- Si2CN4 [Aea2], Ta on C's site: DFT-r2SCAN nearest-neighbour distance dNN of Ta (neighbour: N), charge +2 1.80 angstrom, off-center distance of the Ta dopant, charge state +2 2.05 angstrom, nearest-neighbour distance dNN of Ta (neighbour: N), charge +1 1.80 angstrom, off-center distance of the Ta dopant, charge state +1 1.21 angstrom, nearest-neighbour distance dNN of Ta (neighbour: N), charge 0 1.83 angstrom, off-center distance of the Ta dopant, charge state 0 1.24 angstrom
- a Si dangling bond (backed by three Si) with added SH near the interface of nitrided SiO2 on Si(001), 1.4 Å into the Si from interface 1: DFT-HSE06 (remark: one site in one model; shallow levels aren't counted; a lower structure may be missing; its depth differs with its charge) stable charge state throughout the Si band gap 0.00 e
- intermediate in the aqueous oxidation of the Si-Si bond of SiH(OSiH3)(SiH3)-SiH3 (a cluster model of silicon's native oxide) by H2O2 with NH3, 3 further explicit waters, etchant at 1 mol/L, its parts already together, multistep oxidation; at this point: adduct: B3LYP-D4/C-PCM Si–Si_LG distance (LG: leaving group) 2.356 angstrom
- HfZrO4 [Pc], pair made of a W-for-Hf substitution and a Mg-for-Hf substitution (W_Hf–Mg_Hf), polar orthorhombic phase, Hf and Zr in alternate (001) planes, charge -2, spin 1, about C1 symmetry, nucleus: Zr with 7 O at 2.03 to 2.26 Å, 3.4 Å from the atom with the most spin: r²SCAN on HSE06 geometries (remark: not checked against measurements) ⁹¹Zr quadrupole coupling constant CQ -19.9 MHz
- non-crystalline GeSe, reaction Ge-Ge + HF → Ge-F + H-Ge of one molecule with one Ge-Ge bond, at one 2.5 Å bond picked for a low product, with the attacked Ge bonded to 3 Se and 1 Ge, and the leaving Ge to 4 Ge at angles of 82°, 107° and 112° to the bond: r²SCAN+rVV10 (remark: this method missed its lab check on reaction energies; a learned potential made the glass) net reaction energy E_rxn (reference: molecule in vacuum and empty glass matrix, negative values favorable) -0.21 eV
- a rearranged form of bare C54-TiSi2(001), after adsorbing 5.1 N per nm², 1.57 nm² cell: r²SCAN+rVV10 (remark: a rebuilt layer, which a real surface needn't reach) number of cleaved back bonds in the supercell 18
- hydrogen abstraction from H2O2* by acac*, yielding OOH* and Hacac*, on Cu(111), Hacac: acetylacetone (enol), acac: acetylacetonate: rev-vdW-DF2 (remark: not checked against measurements) reaction energy for separately adsorbed reactants and products -0.20 eV
- initially bare Si(111), with adatoms and rest atoms (2×2), after adsorbing 5.2 Br per nm², removal of one surface atom as SiBr(g), 1.53 nm² cell: r²SCAN+rVV10 (remark: not checked against measurements; a rebuilt layer, which a real surface needn't reach; an upper bound) ΔE_removal at the most favorable site found, with any ligands drawn from the surface 3.47 eV
- amorphous In-Ga-Zn-O (In:Ga:Zn = 4:1:1), In atom (bonded to 6 O; 2.64 Å from the defect) at interstitial H (charge +1; as a hydroxyl; nearest metals Zn at 2.5 Å, In at 2.6 Å, In at 2.6 Å, In at 3.3 Å and Zn at 3.4 Å): DFT-r2SCAN (remark: not checked against measurements; a learned potential made the glass; without the cell's charged background, about 0.2 eV higher per unit of positive charge; with the core hole its sign may differ) initial-state indium 1s core-electron binding energy minus its mean value in the film without defects -0.46 eV, defect-induced initial-state shift in the In 1s binding energy of the same atom 0.05 eV
- SiH2Cl2 + CH3CH2OH → SiH2ClOCH2CH3 + HCl (gas-phase protonolysis): r²SCAN-D4//ωB97X-D3(BJ) (remark: the same calculation in ωB97M-V missed its lab check on activation energies; part of the path wasn't followed, so the barrier may be higher) activation enthalpy at 298 K relative to the separated reactants on the singlet surface 21.2 kJ mol⁻¹
- Cr impurity at the (20-21) symmetric tilt boundary with [1-210] tilt axis in hexagonal close-packed Ru, one solute atom per 0.72 nm²: RPBE (remark: the same calculation in r2SCAN missed its lab check) impurity segregation energy from substitutional solution in bulk ruthenium, energetically most favourable site (negative if bound) 0.01 eV
- amorphous InGaZnO4 (cooled at 3 K/ps), O atom (bonded to 3 In and 1 Ga; 2.75 Å from the defect) at an O vacancy (charge +2; the missing O was bonded to 2 In and 1 Ga; nearest metals Ga at 2.3 Å, In at 2.5 Å, Zn at 2.6 Å, In at 2.9 Å and Zn at 3.2 Å): LAK on r²SCAN geometries (remark: such values missed their lab check; a learned potential made the glass; includes a lasting rearrangement of the glass) ¹⁷O quadrupole coupling C_Q (eQV_zz/h) 2.79 MHz
- non-crystalline HfO2 bearing 6.7 OH nm⁻², then with Cl in place of OH at 6.7 nm⁻², recoil ejection of HfCl4 from the surface, kick along the outward normal to the group HfCl4 as a whole with ligands that it shared with its neighbours, which has 2 Hf-O and 4 Cl-Hf bonds to the surface and whose Hf lies 2.37 Å below the highest atom, 1.19 nm² cell at 0 K, one trajectory after a recoil of 11.8 eV: r²SCAN molecular dynamics (remark: a learned potential made the glass) magnetic moment enclosed by the atom-centred spheres of the HfCl4 at a simulation time of 20.04 fs 0.00 μ_B, magnetic moment enclosed by the atom-centred spheres of the HfCl4 at a simulation time of 44.04 fs 0.00 μ_B, magnetic moment enclosed by the atom-centred spheres of the HfCl4 at a simulation time of 74.04 fs 0.00 μ_B, magnetic moment enclosed by the atom-centred spheres of the HfCl4 at a simulation time of 110.04 fs 0.00 μ_B, magnetic moment enclosed by the atom-centred spheres of the HfCl4 at a simulation time of 158.04 fs 0.00 μ_B, magnetic moment enclosed by the atom-centred spheres of the HfCl4 at a simulation time of 227.04 fs 0.00 μ_B
- amorphous Si40O70 (SiOₓ, x = 1.75), one NH3 molecule, at one cell's lowest site, centred 2.29 Å from the nearest atom of the undisturbed glass, closest contact H to O 1.94 Å: r²SCAN on r²SCAN+rVV10 geometries (remark: not checked against measurements; the glass is a bond-switching model) solution energy (relative to the free gas, negative if bound) -0.42 eV
- cubic ZnSe, interstitial Fe (Fe_i), charge +1, 3 unpaired electrons: DFT-HSE06 on-site force constant of Fe along the softest direction 2.6 eV/Å², Fe self-force constant in the principal direction of intermediate stiffness 2.6 eV/Å², on-site spring constant k_max of iron in the direction of greatest stiffness 3.6 eV/Å²
- intermediate in the gas-phase exchange of ligands between RuHF4 and BH3 to give RuH2F3 and BH2F, quartet, with both the old and the new bonds: ωB97X-D3(BJ) molar entropy at 298 K and 1 bar referenced to the isolated reactants -146.6 J/(mol K), Ru–B distance for the extra bond between the two reactants 2.51 angstrom, Mayer bond order of the extra ruthenium–boron bond connecting the two reactant fragments 0.21, sum of Hirshfeld charges on the atoms of the first reactant 0.10 e, net spin population (α − β) on the first reactant moiety 2.80
- amorphous In-Ga-Zn-O (In:Ga:Zn = 2:1:3), O atom (bonded to 2 In, 1 Ga and 1 Zn; 2.44 Å from the defect) at interstitial H (charge -1; as H on metal; nearest metals Zn at 1.9 Å, In at 1.9 Å, Zn at 2.1 Å, Zn at 2.2 Å and In at 3.4 Å): DFT-r2SCAN (remark: not checked against measurements; a learned potential made the glass; usually not the lowest form at this charge; includes a lasting rearrangement of the glass; without the cell's charged background, about 0.2 eV higher per unit of positive charge; with the core hole its sign may differ) initial-state oxygen 1s core-electron binding energy minus its mean value in the film without defects 0.29 eV, defect-induced initial-state shift in the O 1s binding energy of the same atom -0.40 eV
- Al [Fm-3m], I trapped at a vacancy, I next to 12 Al, including the vacancy's formation, I taken from HI with release of H2: PBEsol on rescaled r²SCAN geometries (remark: not checked against measurements) E_sol (no ZPE) 2.43 eV, heat of solution with the ZPE correction calculated in r2SCAN 2.44 eV
- CuAl2 [I4/mcm], cleavage on the (110) plane, C16 structure: DFT-r2SCAN (remark: this method missed its lab check; leaves out plastic flow and lattice trapping) Griffith fracture toughness K_Ic (min. over crack front orientations) 0.60 MPa m^0.5, Griffith K_Ic for the toughest crack-front direction 0.65 MPa m^0.5
- gaseous MoCl5(NHtBu), name: (tert-butylamido)pentachloromolybdenum: B2GP-PLYP-D3(BJ)//ωB97X-D3(BJ) (remark: not checked against measurements; the neutral has a lower form; this method's vertical and adiabatic electronic energies are in an impossible order, so at least one is poor) electron affinity (adiabatic, anion in loosely held pieces) 4.74 eV
- alpha-Al2O3 [R-3c], C on Al's site, net spin 1 μB at charge 0 and 0 μB at charge -1: DD-r²SCAN (remark: it has rearranged away from the named sites; such values missed their lab check) luminescence band width at 0 K for capture of an electron by the defect with charge 0 0.82 eV, PL FWHM (0 K, hole capture, initial charge -1) 0.98 eV
- InAl7N8 [Cm], Pt on Al's site, an ordered alloy, on the 2a site with 4 N neighbours at a mean 1.91 Å, with chemical potentials relative to the elements of -1.88 eV for Pt and -3.06 eV for Al: r²SCAN with HSE06 band edges (remark: the defect may not keep this charge in a larger cell; an unsure finite-size correction; not checked against measurements) formation energy in the +3 charge state with the Fermi level at the valence band maximum 4.13 eV
- ZB InP, In antisite on the P site (In_P), net spin 2 μB at charge +2 and 3 μB at charge +1: DFT-HSE06 (remark: the spin is unsure) (2+/+) level relative to the valence band maximum 0.21 eV, (2+/+) level's depth below the conduction band minimum 1.14 eV
- wurtzite AlN [P63mc], B on Al's site next to Be on Al's site, in its lowest form at each charge: DFT-HSE06 (remark: not checked against measurements) (0/−) level relative to the valence band maximum 1.47 eV, pressure coefficient of ε(0/-1) − EV -16 meV/GPa, pressure coefficient of the (0/-1) transition level relative to the conduction band, as depth below the CBM 60 meV/GPa